First-principles data

oxygen vacancy in 1:2:1 amorphous In-Ga-Zn oxide (In:Ga:Zn cation ratio), model 4 (171 atoms/cell) by HSE06 (relaxed in HSE06) + transition-state theory with r2SCAN prefactors (remark: a learned potential made the glass; not checked against measurements; corrected for the glass's own relaxation) => log₁₀(D / cm² s⁻¹) in charge state +2 at 100 °C -27.0, log₁₀(D / cm² s⁻¹) in charge state +2 at 200 °C -21.7, log₁₀(D / cm² s⁻¹) in charge state +2 at 300 °C -18.1, log₁₀(D / cm² s⁻¹) in charge state +2 at 400 °C -15.6
oxygen vacancy (V_O) in low-density amorphous InGaZnO4 (ρ = 5.24 g/cm³), model 3 (168 atoms/cell) by HSE06 (relaxed in HSE06) + transition-state theory with r2SCAN prefactors (remark: a learned potential made the glass; not checked against measurements; corrected for the glass's own relaxation) => common logarithm of the defect's effective diffusion coefficient in cm² s⁻¹, 100 °C, EF = EC, trapping at charge 0 included -23.5, common logarithm of the defect's effective diffusion coefficient in cm² s⁻¹, 200 °C, EF = EC, trapping at charge 0 included -18.3, common logarithm of the defect's effective diffusion coefficient in cm² s⁻¹, 300 °C, EF = EC, trapping at charge 0 included -14.9, common logarithm of the defect's effective diffusion coefficient in cm² s⁻¹, 400 °C, EF = EC, trapping at charge 0 included -12.6
an O vacancy in amorphous In-Ga-Zn oxide (In:Ga:Zn = 1:4:1), 174-atom sample no. 6 by DD-PBE0 + transition-state theory with r2SCAN prefactors (remark: a learned potential made the glass; not checked against measurements; the highest saddle's energy is only estimated) => common logarithm of the defect's effective diffusion coefficient in cm² s⁻¹, 100 °C, EF = EC, trapping at charge 0 included -45.0, common logarithm of the defect's effective diffusion coefficient in cm² s⁻¹, 200 °C, EF = EC, trapping at charge 0 included -35.8, common logarithm of the defect's effective diffusion coefficient in cm² s⁻¹, 300 °C, EF = EC, trapping at charge 0 included -29.8, common logarithm of the defect's effective diffusion coefficient in cm² s⁻¹, 400 °C, EF = EC, trapping at charge 0 included -25.6
interstitial H in a non-crystalline In-Ga-Zn mixed oxide (In:Ga:Zn = 1:1:2 by moles of metal), model 4 (162 atoms/cell) by HISS + transition-state theory with r2SCAN prefactors (remark: a learned potential made the glass; the activation energy is too high, to judge by measurements) => log₁₀(D / cm² s⁻¹) in charge state +1 at 100 °C -22.5, log₁₀(D / cm² s⁻¹) in charge state +1 at 200 °C -18.0, log₁₀(D / cm² s⁻¹) in charge state +1 at 300 °C -15.1, log₁₀(D / cm² s⁻¹) in charge state +1 at 400 °C -13.1
interstitial H in a non-crystalline In-Ga-Zn mixed oxide (In:Ga:Zn = 3:2:1 by moles of metal), model 2 (174 atoms/cell) by r2SCAN + transition-state theory (remark: a learned potential made the glass; the activation energy is too high, to judge by measurements) => log₁₀(D / cm² s⁻¹) in charge state +1 at 100 °C -15.8, log₁₀(D / cm² s⁻¹) in charge state +1 at 200 °C -12.8, log₁₀(D / cm² s⁻¹) in charge state +1 at 300 °C -10.9, log₁₀(D / cm² s⁻¹) in charge state +1 at 400 °C -9.6
oxygen vacancy in 1:3:2 amorphous In-Ga-Zn oxide (In:Ga:Zn cation ratio), model 4 (168 atoms/cell) by DD-PBE0 + transition-state theory with r2SCAN prefactors (remark: a learned potential made the glass; not checked against measurements; corrected for the glass's own relaxation) => common logarithm of the defect's effective diffusion coefficient in cm² s⁻¹, 100 °C, EF = EC, trapping at charge 0 included -38.6, common logarithm of the defect's effective diffusion coefficient in cm² s⁻¹, 200 °C, EF = EC, trapping at charge 0 included -30.5, common logarithm of the defect's effective diffusion coefficient in cm² s⁻¹, 300 °C, EF = EC, trapping at charge 0 included -25.3, common logarithm of the defect's effective diffusion coefficient in cm² s⁻¹, 400 °C, EF = EC, trapping at charge 0 included -21.5
interstitial H in amorphous In2O3, 180-atom sample no. 3 by HISS + transition-state theory with r2SCAN prefactors (remark: a learned potential made the glass; the activation energy is too high, to judge by measurements; the highest saddle's energy is only estimated) => log₁₀(D / cm² s⁻¹) in charge state +1 at 100 °C -19.6, log₁₀(D / cm² s⁻¹) in charge state +1 at 200 °C -15.7, log₁₀(D / cm² s⁻¹) in charge state +1 at 300 °C -13.1, log₁₀(D / cm² s⁻¹) in charge state +1 at 400 °C -11.3
oxygen vacancy in amorphous mixed Ga–Zn oxide, metal ratio Ga:Zn = 1:1, model 5 (162 atoms/cell) by HSE06 + transition-state theory with r2SCAN prefactors (remark: a learned potential made the glass; not checked against measurements; a lower path may be missing) => log₁₀(D / cm² s⁻¹) in charge state +2 at 100 °C -21.9, log₁₀(D / cm² s⁻¹) in charge state +2 at 200 °C -17.7, log₁₀(D / cm² s⁻¹) in charge state +2 at 300 °C -15.0, log₁₀(D / cm² s⁻¹) in charge state +2 at 400 °C -13.1